First-principles data

PBEsol + non-self-consistent spin-orbit coupling on rescaled r2SCAN geometries run on ZrSi2 (space group Cmcm), free-standing 0.84 nm thick (110) film, 14 atomic layers, both faces Si-terminated and cut 0.37 Å above the next Si layer finished: Fermi-level DOS per atom = 0.403 states/(eV atom)
rev-vdW-DF2 run on Ge(100)-(2×1), with one SH and one H on each dimer, and every SH on the same side of the row, band of the S-H stretch of weakly hydrogen-bonded SH bonded to Ge (the higher in wavenumber of 2 such; one mode per cell) at the reacting site after the step S-H* + Hf(NMe2)4 → S-Hf(NMe2)3* + HNMe2, 1.3 nm² cell (remark: the product may have lower forms) finished: harmonic vibrational frequency = 2501 cm-1
DFT-r2SCAN run on MgO (space group Fm3̄m), (Cd_Mg–v_Mg) defect complex, in the lowest form on its migration path (remark: not checked against measurements) finished: V_rel (q = -2, EF = VBM) = 12.9 Å^3, relaxation volume in charge state -2 with the Fermi level at the conduction band minimum = -6.7 Å^3
DFT-PBEsol run on diffusion of the pair of substitutional S and a vacancy on Si sites along the Σ3 (112)[1-10] symmetric tilt grain boundary in fluorite CoSi2 (remark: not checked against measurements) finished: ΔEm ([11̄0]) = 1.45 eV, ΔEm ([111̄]) = 2.24 eV, migration barrier along the easiest direction, referenced to bulk = -0.42 eV, migration barrier in the easiest direction minus the bulk's, plus the segregation energy = -1.35 eV